Calculated properties

free-standing h-BN monolayer with one six-membered ring removed, plus one Cs adatom by rev-vdW-DF2 on r2SCAN+rVV10 geometries (remark: not checked against measurements; leaving the opening costs more) -> permeation barrier across the sheet, referenced to the landing site 0.27 eV
oxygen vacancy near the a-HfO2/a-Al2O3 interface, interface 1, depth 5.5 Å into a-HfO2, 3 hafnium neighbors by r2SCAN (remark: one site in one model; shallow levels aren't counted; a lower structure may be missing) -> stable charge state at the VBM of amorphous HfO2 2 e, equilibrium charge state at E_F = E_C in a-HfO2 0.00 e
pseudomorphic Si0.5Ge0.5 layer on the Si(001) substrate, Si atom (bonded to 3 Si at 2.36 to 2.60 Å and 1 Ge at 2.41 Å; 2.1 Å from the defect's centre; 0.5 Å into the Si from the interface) at a Ge vacancy (charge -2; 0.7 Å into the Si0.5Ge0.5 from the interface) in a stack by PBEsol ΔSCF on HSE06 geometries (remark: atoms' shifts narrowly missed their lab check; one small model of the interface; the frozen core made Si's shifts 12% too large in test molecules; includes this model's interface dipole) -> Si 2p binding energy shift referenced to the average in the interior of defect-free Si0.5Ge0.5 -0.59 eV, Si 2p core-level shift in the initial-state approximation, relative to the average for atoms inside the Si0.5Ge0.5 in the absence of the defect -0.44 eV, total Si 2p BE shift minus its initial-state part (ref. mean line inside defect-free Si0.5Ge0.5) -0.15 eV
4H-SiC [P63mc], Sc on Si's site next to a vacancy of C, 4H polytype, charge -2, spin 1/2, on the hexagonal site of C and the quasi-cubic site of Si, about Cs symmetry, nucleus: Si with 3 C at 1.91 to 1.92 Å, 2.67 Å from the atom with the most spin by PBEsol on HSE06 geometries (remark: the isotropic part lacks core polarization) -> ²⁹Si isotropic hyperfine coupling constant 16.6 MHz, ²⁹Si dipolar hyperfine coupling T (A∥ = a_iso + 2T) 0.57 MHz
zinc-blende InP [F-43m], O on P's site next to P on In's site, charge +3, C3v symmetry, local vibrational mode: the 3rd highest of 5 found about its light atoms by r2SCAN (remark: may lie within the host's longitudinal optical band) -> harmonic vibrational wavenumber 361 1/cm, ω_harm (64-site cell, 1 k-point) 359 1/cm, ¹⁸O-labelled mode wavenumber in the harmonic approximation (label replacing the ¹⁶O of the defect) 359 1/cm
H-covered In0.5Ga0.5P(001)-2×2, reaction Ga(C2H5)3(g) + H* → Ga(C2H5)2* + C2H6(g) (exchange with a surface group; the molecule's C atom bonds to the surface group's H atom, and the rest of the molecule stays on the surface) at a surface P atom, one H on each dimer, 1.28 nm² cell by transition-state theory on ωB97M-V//r2SCAN+rVV10 (remark: not checked against measurements; one random arrangement of the alloy) -> log10 of the surface reaction rate constant in s⁻¹, starting from the adsorbed state, at 400 °C 3.6, log10 of the surface reaction rate constant in s⁻¹, starting from the adsorbed state, at 550 °C 5.3, log10 of the surface reaction rate constant in s⁻¹, starting from the adsorbed state, at 700 °C 6.5
Mo3Al [Pm-3n], freestanding 0.61-nm-thick (110)-oriented thin film, 7-atomic-layer slab, both surfaces Mo-terminated, unrelaxed spacing of 0.87 Å to the subsurface Al layer, T = 300 K, transport along [1-10] by PBEsol + non-self-consistent spin-orbit coupling on rescaled r2SCAN geometries (remark: not checked against measurements; functionals differ widely on its moments) -> conductance per unit width in the ballistic limit (Fermi energy shifted by -0.2 eV) 3.60 G₀/nm, conductance per unit width in the ballistic limit (Fermi energy shifted by -0.1 eV) 3.84 G₀/nm, conductance per unit width in the ballistic limit (Fermi energy shifted by +0.1 eV) 4.06 G₀/nm, conductance per unit width in the ballistic limit (Fermi energy shifted by +0.2 eV) 3.59 G₀/nm
Os-doped 2H-MoSe2 (P63/mmc) with 4.17% of Mo sites substituted (6.7×10²⁰ cm⁻³), bulk, supercell with neutral dopants, fixed undoped r2SCAN+rVV10 lattice, Wyckoff site symmetry mm2, spin-orbit coupling omitted by TASK on r2SCAN+rVV10 geometries (remark: not checked against measurements) -> theoretical undoped host band gap 1.223 eV
the reaction Ni(EtCp)2* → Ni(cyclo[C(CHCH3)CHCHCHCH])(EtCp)* + H* on Al/Ni-terminated NiAl(110) precovered with 1.8 CH3CH(CH2)CH3 per nm², 1.64 nm² cell by rev-vdW-DF2 (remark: this method missed its lab check on clean surfaces' barriers; it binds differently on the clean surface) -> TS energy shift, covered minus clean surface, gas-referenced -0.22 eV
alpha-Al2O3, arsenic-for-aluminum substitution (As_Al), total spin moment of 0 μB in the -2 charge state and 1 μB in the -3 charge state by r2SCAN (remark: one charge is never the lowest (negative U); from an extrapolated curve; such barriers missed their lab check, and real ones can be far lower) -> activation barrier for capture of an electron at charge -2, Marcus model 0.38 eV
VAl3 [I4/mmm], D0₂₂, (001)[010] shear, other stress components relaxed by PBEsol -> true shear stress τ at γ = 1.4% 1.50 GPa, true shear stress τ at γ = 3.5% 3.72 GPa, true shear stress τ at γ = 7% 7.25 GPa, true shear stress τ at γ = 10.5% 10.4 GPa, true shear stress τ at γ = 14% 13.2 GPa, true shear stress τ at γ = 17.5% 15.4 GPa
wurtzite AlN [P63mc], Be on Al's site next to interstitial H, charge -1, spin 1/2, about Cs symmetry, nucleus: Al with 4 N at 1.90 to 1.92 Å and 1 H at 2.05 Å, 2.05 Å from the atom with the most spin by PBEsol on HSE06 geometries (remark: this charge is never the stable one; the sign means little, as η is near 1) -> ²⁷Al quadrupolar coupling constant -1.73 MHz
Ge(111), with one H on each top Ge atom, etch step (*Ge)Si(OH)3 + HF(g) → *GeH + SiF(OH)3(g) (HF breaking the last Si-Ge back bond), 1.25 nm² cell by r2SCAN+rVV10 -> change Δp in the outward component of the cell's electric dipole moment from the starting surface to the activated complex -0.21 e Å, Hirshfeld charge at the saddle point on the Ge atom taking part in the reaction 0.03 e, Hirshfeld charge at the saddle point on the Si atom taking part in the reaction 0.48 e, Hirshfeld charge at the saddle point on the F atom taking part in the reaction -0.21 e, Hirshfeld charge at the saddle point on the H atom taking part in the reaction 0.01 e, change in outward dipole moment per cell after the reaction step and removal of any gaseous product, relative to the surface before the step -0.08 e Å
the gas-phase dissociative electron attachment e⁻ + Mg(OiPr)2 → Mg(OiPr)⁻ + OiPr by PBE0-D3(BJ)//ωB97X-D3(BJ) (remark: not checked against measurements) -> thermodynamic energy threshold E_thr at 0 K 2.62 eV
non-crystalline In–Ga–Zn oxide with [In]:[Ga]:[Zn] = 1:1:2, In atom (neighbours O at 2.02, 2.05, 2.12 and 2.15 Å; nearest metal Zn at 3.14 Å; 3.97 Å from the defect) at an O vacancy with one H 2.2 Å away (charge 0; as H on metal; the missing O was bonded to 2 Ga and 1 Zn; the metals nearest to the vacant site are Ga at 1.9 Å, Zn at 2.5 Å, Ga at 2.7 Å, Zn at 3.1 Å and Zn at 3.2 Å) by r2SCAN (remark: a learned potential made the glass; this form is never the stable one in HSE06) -> local s spin magnetization inside the PAW sphere 0.002 electrons, p-electron spin moment of the atom within its PAW sphere 0.001 electrons, spin-up minus spin-down d occupation in the atom's PAW sphere 0.000 electrons
near-interface V_S–O defect in an a-SiO2/ML MoS2 stack, at a depth of 1.5 Å in single-layer MoS2 from interface 1 by r2SCAN+rVV10 (remark: one site in one model; shallow levels aren't counted) -> charge state stable throughout the bandgap of single-layer MoS2 0.00 e
ZrSiO4 [I41/amd], missing silicon atom (v_Si), total spin moment of 1 μB in the -3 charge state and 0 μB in the -4 charge state by HSE06 (remark: one charge is never the lowest (negative U); such energies were too low in their lab check) -> vertical photoluminescence energy for electron capture at charge -3 1.98 eV, optical ionization energy (vertical) for electron detrapping from charge -4 5.17 eV, vertical emission energy for recombination of a valence band hole with the defect in charge state -4 1.29 eV, vertical valence-band-to-defect transition energy, initial charge -3 4.48 eV
aminated m-HfO2(001) (3.8 μ-NH2 nm⁻², 3.8 μ-OH nm⁻²), O atom (bonded to H and C, and to Hf of the surface; accepting an H bond from N, donating an H bond to O) of intact adsorbed iPrOH, adsorbate coverage of 0.95 per nm² by HSE06 ΔSCF on r2SCAN+rVV10 geometries (remark: not checked against measurements; the surface is metastable, as it has a lower form) -> O 1s core-level shift (CLS) vs. O bonded to H and C in gas-phase iPrOH -0.77 eV
reaction Ru(chd)(CO)* → Ru(chd)* + CO* on Al/Ru-terminated RuAl(110), chd: 1,3-cyclohexadiene by harmonic transition-state theory on rev-vdW-DF2 (remark: this method missed its lab check on barriers) -> 200 °C forward rate constant, log10(k/s⁻¹) 9.5, 300 °C forward rate constant, log10(k/s⁻¹) 10.3, 400 °C forward rate constant, log10(k/s⁻¹) 10.8, 300 °C reverse rate constant per site at unit coverages, log10(k/s⁻¹) 8.1
Si(100)-(2×1) passivated with one H per dimer atom (two per dimer), etch step (*Si)SiF3 + HF(g) + NH3(g) → *SiH + NH3(g) + SiF4(g) (HF breaking the last Si-Si back bond, with NH3 as the proton's relay; once the site has reacted with 2 HF), 1.18 nm² slab cell by ωB97M-V//r2SCAN+rVV10 with a CCSD(T) cluster correction (remark: r2SCAN+rVV10 missed its lab check on barriers; a higher saddle may lie on the way) -> activation energy E_a, referenced to the adsorbed state 0.67 eV
amorphous WO3, reaction W-O + H2O → W-OH + H-O of one molecule with one W-O bond, at one 1.76 Å bond picked for a low transition state, with the attacked W bonded to 5 O, and the leaving O to 2 W at an angle of 126° to the bond by PBE0-D3(BJ) on r2SCAN+rVV10 geometries (remark: a learned potential made the glass; its cells are open ones, with large voids) -> theoretical Γ-point band gap of the cell before the molecule is introduced 4.34 eV, theoretical E_g(Γ) of the cell in the reactant complex 4.24 eV, theoretical band gap E_g at Γ for the transition structure 4.38 eV, theoretical Γ-point electronic gap of the cell in the reaction's final state 4.36 eV
SiH2Cl2(a) → SiH2Cl(a) + Cl(a) on Si-terminated TaSi2(10-12) predosed to a coverage of 7.9 Br atoms/nm², slab cell with a surface area of 1.53 nm² by rev-vdW-DF2 (remark: not checked against measurements; the surface itself rearranges; an adsorbed state may be short-lived; it may split as it lands; the layer rearranges into a lower form than its reference; the layer rearranges into a higher form than its reference, and a lower one may exist; the layer has a lower arrangement that the search missed; may include a further rebuilding of the surface) -> energy of reaction with all species adsorbed separately 0.88 eV
Sb-for-Ti substitution in amorphous Ti35Al15N50, average over sites by PBEsol on r2SCAN geometries (remark: not checked against measurements; a learned potential made the glass) -> E_sub with μ_Sb and μ_Ti set to the bulk elements 4.42 eV
loss of H⁺ from [Ce(HO2)2(H2O)5]²⁺ to form [Ce(HO2)(O2)(H2O)5]⁺ in aqueous solution, ligand, in any protonation state: peroxide by ωB97M-V/SMD//B3LYP-D4 with no outer waters and a literature proton hydration energy (remark: this method missed its lab check; the method's mean absolute error on like measurements is 4.1 log units) -> pKa value at 25 °C -3.0, standard Gibbs free energy of reaction at 25 °C -17.3 kJ/mol